Computed values

Calculations on LiNbO3-type FeO3Ti with optB88-vdW yield a magnetization M of 0.8 μB per atom. With PBEsol, we obtain for ordered HfIrCoGa0.5Al0.5 in No. 115 a magnetization M of 0.2 μB per atom. Calculations on Fe8MnNi3 in No. 47 with HSE06 yield a magnetization M of 2.6 μB per atom. Calculations on ZrRuCoAl in F-43m (on the lattice of ZrRuCoGa) with r²SCAN-L yield a magnetization M of 0.0 μB per atom. With rVV10, we obtain for MoS8Ti2Zr in No. 10 (-2.25% strain along the [100] axis, no transverse cell relaxation) a magnetization M of 0.0 μB per atom. Calculations on AgCo2Cu4Ru in No. 166 with PBEsol yield a magnetization M of 0.5 μB per atom. Calculations on OsHBr2Cl4 in C2/m (-3% biaxial strain in the (100) plane) with TASK yield a magnetization M of 0.4 μB per atom. Calculations on Al2LaO6Ti in No. 164 with LDA yield a magnetization M of 0.1 μB per atom. With PBEsol, we obtain for CoAu5 in P4/mmm (+0.75% biaxial strain in the (001) plane) a magnetization M of 0.3 μB per atom. Calculations on MnO4Sn in No. 14 with PBEsol yield a magnetization M of 0.0 μB per atom. Calculations on CoFePdPt in No. 47 with PBEsol+SOC yield a magnetization M of 1.4 μB per atom. Calculations on MnAuF6 in R-3 with HSE06 yield a magnetization M of 0.2 μB per atom. Calculations on Ag7Co in No. 139 with vdW-DF2 yield a magnetization M of 0.0 μB per atom. With r2SCAN, we obtain for Co3Pt in No. 139 ([001] axis strained uniaxially by -3%) a magnetization M of 1.5 μB per atom. Calculations on Fe2AsCl in R3m with SCAN yield a magnetization M of 1.2 μB per atom. With r2SCAN, we obtain for Ti3Ag3Au in Cmcm (Cmcm order with 44% unlike pairs) a magnetization M of 0.1 μB per atom.